Simulation summary

Task: estimate the HSE06 on r2SCAN geometries result for an In atom (bonded to 6 O; 3.76 Å from the defect) at interstitial H (charge -1; as H on metal; nearest metals In at 1.8 Å, Zn at 1.9 Å, Ga at 2.7 Å, Zn at 2.8 Å and In at 3.6 Å) in amorphous In-Ga-Zn-O (In:Ga:Zn = 2:1:2) (remark: such values missed their lab check, which had only other elements; a learned potential made the glass; usually not the lowest form at this charge; includes a lasting rearrangement of the glass).
Answer: ¹¹⁵In nuclear quadrupole coupling constant (C_Q) 104 MHz

Q: What does ωB97X-D3(BJ) give for the pre-reactive complex for the protonolysis reaction HfFI3 + HF → HfF2I2 + HI in the gas phase (multiplicity: singlet)?
A: The d(Hf–I) for the bond broken by the reaction is 2.72 Å, the hafnium-iodine bond order from Mayer analysis for the bond that the reaction breaks is 0.97, the d(H–F) for the bond broken by the reaction is 0.95 Å, the hydrogen-fluorine bond order from Mayer analysis for the bond that the reaction breaks is 0.87, the d(Hf–F) for the bond formed by the reaction is 2.45 Å and the Hf–F Mayer BO (bond made in the reaction) is 0.23.

Task: estimate the PBE0-D4//rev-vdW-DF2 result for solid Ga(C13H30N3S)(Me)2 (C13H30N3S has SMILES CC(C)(C)N=S(C)(=NC(C)(C)C)[N-]C(C)(C)C) (P21/c molecular crystal, 8 f.u. per primitive unit cell, hypothetical packing using the Al analogue as template, disorder reduced to one ordered configuration) (remark: the same calculation in rev-vdW-DF2 missed its lab check on differences between like compounds).
Answer: ΔE_sub (static, no vibrations) 96.4 kJ mol⁻¹, sublimation enthalpy at 298 K from the static energy with a −2RT correction 91.4 kJ mol⁻¹ and static sublimation energy (D4 dispersion term only) 106.2 kJ mol⁻¹

Task: estimate the DFT (r2SCAN) result for an O atom (bonded to 3 In and 1 Zn; 3.02 Å from the defect) at an O vacancy (charge +2; the missing O was bonded to 1 In and 2 Ga; nearest metals Ga at 1.9 Å, Ga at 2.1 Å, In at 2.1 Å, In at 3.3 Å and Ga at 3.5 Å) in amorphous In-Ga-Zn-O (In:Ga:Zn = 3:2:1) (remark: such values missed their lab check; a learned potential made the glass; includes a lasting rearrangement of the glass).
Answer: C_Q (e²qQ/h) of ¹⁷O 3.42 MHz and quadrupole asymmetry parameter η 0.23

Q: What does PBEsol ΔSCF on r2SCAN geometries give for an O atom (bonded to 3 Hf at 1.97 to 2.78 Å; 3.0 Å from the defect's centre; 4.5 Å into the monoclinic HfO2(010) from the electrode's outer plane) at interstitial O (4.1 Å into the monoclinic HfO2(010) from the electrode's outer plane) in a stack of TiN(001)–monoclinic HfO2(010)–TiN(001) sandwich structure (remark: atoms' shifts narrowly missed their lab check; one small model of the interface; the stack has a lower, rebuilt form; includes a wider rearrangement of the stack; atoms move off their sites; the shift's zero is unsure by a few tenths of an eV)?
A: The O 1s binding energy minus its mean over atoms 3 to 5.5 Å from the metal in monoclinic HfO2(010) without the defect is -0.65 eV, the initial-state component of the O 1s CLS vs. the mean line in pristine m-HfO2(010) at 3–5.5 Å from the metal is -0.53 eV and the final-state (screening) component of the O 1s binding-energy shift with respect to the mean peak position 3–5.5 Å from the metal in monoclinic HfO2(010) without the defect is -0.12 eV.

Q: What does r2SCAN with a full core hole give for an O atom (neighbours Ga at 1.88 Å (which has 4 O), Zn at 1.98 Å (4 O), Zn at 2.00 Å (4 O), Zn at 2.04 Å (4 O)) in amorphous Ga-Zn oxide (Ga:Zn = 1:2) (defect-free, quenched sample 6, 1 eV broadening, energy scale calibrated to ZnO's measured peak) (remark: not checked against measurements; a learned potential made the glass)?
A: The oxygen K-edge photoabsorption cross section at peak 1 of 3 is 1.35 Mb, the σ_peak (O K-edge, 2nd of 3 peaks) is 1.34 Mb and the maximum cross-section of the 3rd of 3 peaks in the O K-edge absorption spectrum is 0.38 Mb.

Task: estimate the transition-state theory on rev-vdW-DF2//r2SCAN+rVV10 result for the reaction O-H* + Ge2H6 → O-GeH3* + GeH4 (first ligand exchange; GeH3 = germyl) on hydroxylated monoclinic HfO2(-111), with 2.3 terminal OH and 2.3 bridging OH per nm² (1.31 nm² cell) (remark: r2SCAN+rVV10 missed its lab check on barriers).
Answer: log10 of the rate constant (s⁻¹) for reaction from the adsorbed state at 300 °C 2.2 and log10 of the rate constant (s⁻¹) for reaction from the adsorbed state at 400 °C 3.6

Q: What does DD-PBE0 on HSE06 geometries give for the S_O defect in hafnium zirconate (space group Pc, monoclinic) (polar orthorhombic phase, Hf and Zr in alternate (001) planes, charge +1, spin 1/2, on the O site with 2 Hf and 1 Zr at a mean 2.11 Å, about C1 symmetry, nucleus: Hf with 6 O at 2.03 to 2.25 Å and 1 S at 2.37 Å, 2.37 Å from the atom with the most spin) (remark: this charge is never the stable one)?
A: The atomic spin population (Voronoi partitioning) is -0.009 electrons.